| Compound | Space group | System | Functional | Remark | Result |
|---|---|---|---|---|---|
| ruthenium aluminide(211) slab | Pm-3m | bulk cleaved between layers separated by 1.22 Å, 15.8 Å slab with Ru and Al in each outermost layer, after relaxation in the 1×1 cell, Ru lying 0.03 Å inward of the outermost atom | DFT-r2SCAN | r2SCAN probably overstates the clean faces' magnetism | outward displacement from the ideal bulk position -0.12 angstrom; displacement parallel to the surface from the ideal bulk site 0.07 angstrom; q<sub>Bader</sub> -1.49 e; minimum Ru-Al distance 2.503 angstrom; local magnetic moment 0.78 μB |
| bare TiN(100) | - | tricarbonyl(cycloheptatriene)molybdenum adsorbed on a full inhibitor layer of butanal (bound by butanal → C4H7O* + ½ H2; 5.6 per nm²), 1.78 nm² cell | r2SCAN+rVV10 | its electronic state is in doubt | d<sub>min</sub>(O_molecule–H_inhibitor) 2.45 angstrom; vertical distance of the precursor's Mo above the undisturbed layer's highest heavy atom 1.4 angstrom; net Bader charge on the adsorbed molecule -0.02 e |
| free-standing (001) slab of antipolar orthorhombic (Pbca) HfO<sub>2</sub> with 6 cation layers | - | 5 adsorbed H<sub>2</sub>O per face per 52 Å² surface unit cell, indices based on a 10.0 × 5.2 × 5.0 Å unit cell | r2SCAN+rVV10 | not checked against measurements | mean d(M–OH) for surface OH bonded to 2 cations 2.16 angstrom; average Bader charge per surface OH group with 2 cation neighbors -0.69 e; average charge from Bader analysis for surface H<sub>2</sub>O not attached to any cation -0.01 e; average bond length of surface H<sub>2</sub>O bonded to 1 metal atom 2.33 angstrom; average Bader charge on surface H<sub>2</sub>O species coordinated to 1 metal atom 0.02 e |
| CH<sub>3</sub>CHO(a) → CH<sub>3</sub>CO(a) + H(a) on the Ir(111) facet | - | - | RPBE//rev-vdW-DF2 | the saddle is mainly another motion than the bond's breaking; the reactant is unbound in this method, so this means little | forward activation barrier from the adsorbed reactant 0.05 eV |
| reaction GaF<sub>2</sub>I(g) → GaFI(g) + F(g) | - | - | ωB97M-V//ωB97X-D3(BJ) | not checked against measurements | bond dissociation energy at 0 K 5.04 eV |
| amorphous HfO2 on monolayer WSe2 | - | W atom (bonded to 5 Se at 2.49 to 2.53 Å and 2 W at 3.09 to 3.11 Å; 2.5 Å from the defect's centre; 3.1 Å into the monolayer WSe2 from the interface) at a Se vacancy (charge 0; 1.6 Å into the monolayer WSe2 from the interface) in a stack | PBEsol ΔSCF on HSE06+D3(BJ) geometries | atoms' shifts narrowly missed their lab check; one small model of the interface | W 4f binding energy shift with respect to the same atom without the defect -0.01 eV; initial-state term of ΔE<sub>B</sub>(W 4f) relative to the same atom in the defect-free model 0.03 eV; final-state (screening) contribution to the W 4f binding energy shift relative to the same atom in the defect-free structure -0.04 eV |
| a single H adatom on bare AlN(10-10) | - | - | HSE06//r2SCAN+rVV10 | the same calculation in r2SCAN+rVV10 missed its lab check on barriers | E<sub>d</sub> (hopping, easiest direction) 1.736 eV; hopping diffusion barrier along the second easiest direction 2.132 eV |
| wurtzite-phase AlN (0001) layer between two grounded Ti-terminated TiN (111) contacts | - | single-domain slab with 6 cation planes, rock-salt-structured TiN strained to match it, abrupt contacts, planes indexed in the direction of the polarization | r2SCAN+rVV10 | not checked against measurements | out-of-plane polar cation–anion displacement δ<sub>z</sub> in cation plane 1 0.58 angstrom; out-of-plane polar cation–anion displacement δ<sub>z</sub> in cation plane 2 0.59 angstrom; out-of-plane polar cation–anion displacement δ<sub>z</sub> in cation plane 3 0.59 angstrom; out-of-plane polar cation–anion displacement δ<sub>z</sub> in cation plane 4 0.60 angstrom; out-of-plane polar cation–anion displacement δ<sub>z</sub> in cation plane 5 0.59 angstrom; out-of-plane polar cation–anion displacement δ<sub>z</sub> in cation plane 6 0.63 angstrom |
| clean (10-10) facet of Ru | - | reaction MoO2Cl2 → MoOCl2* + O*, supercell area of 0.92 nm² | RPBE//r2SCAN+rVV10 | not checked against measurements; its electronic state is in doubt; r2SCAN+rVV10's magnetism here may be an artefact | reaction energy to the adsorbed products relative to the separated reactants (annealed surface) -1.86 eV |
| a Si dangling bond (backed by two Si and one O) near the interface of HfO2/SiO2 on Si(001) | - | 0.6 Å into the Si from interface 1, the upper (001) face of Si against SiO2, total charge 0, reaction: Si• + HF → Si-F + H | LC-ωPBE + transition-state theory with a kT/h prefactor | one path at one site in one model; the molecule starts bonded to another atom; the released atom ends up bonded, not free; not checked against measurements | log10 of the ZPE-corrected forward rate constant in s⁻¹ at 125 °C -11.5; log10 of the ZPE-corrected forward rate constant in s⁻¹ at 400 °C -1.3 |
| FCC Al grain boundary (Σ17, symmetric tilt, rotation axis [001], boundary plane (530)) | - | - | RPBE | the same calculation in r2SCAN missed its lab check | GBE (grain boundary energy) 0.470 J m⁻² |
| Li<sub>2</sub>PdIn | F-43m | monocrystalline with (001) top facet, current flow in the plane of that facet and normal to [110], zero surface specularity | r2SCAN + a Boltzmann size-effect model | not checked against measurements; its bulk resistivity comes from a calculation that missed its lab check | line resistivity at 295 K (5 nm CD, aspect ratio 1) 26.6 uOhm cm; line resistivity at 295 K (10 nm CD, aspect ratio 1) 17.2 uOhm cm; line resistivity at 295 K (20 nm CD, aspect ratio 1) 12.5 uOhm cm |
| SrMg | Pm-3m | r²SCAN geometry | LAK + Boltzmann transport with a constant relaxation time | the same calculation in r2SCAN missed its lab check on Hall coefficients for a constant mean free path | ordinary Hall coefficient for ω<sub>cτ</sub> ≪ 1 at 295 K (R<sub>H</sub> < 0 for electrons) 0.930 ×10⁻¹⁰ m³/C |
| zinc-blende SiGe | - | substitutional rhenium impurity at the silicon site (Re<sub>Si</sub>), atomically ordered alloy, net magnetization 2 μB/cell (q = +1), 1 μB/cell (q = 0) | HSE06 + one-dimensional multiphonon theory | other routes probably dominate; depends on where the coupling is taken; such values missed their lab check badly, and real capture can be far faster | direct multiphonon-emission cross section for valence-band hole capture at 300 K, q = 0 3.3e-20 cm²; direct multiphonon-emission cross section for valence-band hole capture at 150 K, q = 0 5.8e-20 cm²; direct multiphonon-emission cross section for valence-band hole capture at 450 K, q = 0 2.2e-20 cm²; hole capture coefficient C<sub>p</sub> at 300 K by direct multiphonon capture, initial charge state 0 5.6e-13 cm³/s; apparent activation energy E<sub>σ</sub> for hole capture at charge 0, from the cross-section near 300 K -0.02 eV |
| substitutional N at the O site in amorphous InGaZnO<sub>4</sub> | - | first shell of the O site before the defect is introduced: Ga at 1.83 Å, Zn at 1.93 and 1.96 Å | DD-PBE0 | a learned potential made the glass; not checked against measurements, and a related check on crystals missed; a single hole may be bound too weakly; one site in one model; includes a lasting rearrangement of the glass | U_eff 0.88 eV |
| ferroelectric lithium tantalate | R3c | molybdenum interstitial (Mo<sub>i</sub>) | DFT-HSE06 | a lower state may be missing; a further charge may be stable; this method missed its lab check | q<sub>min</sub> (lowest stable charge state) 0.00 e |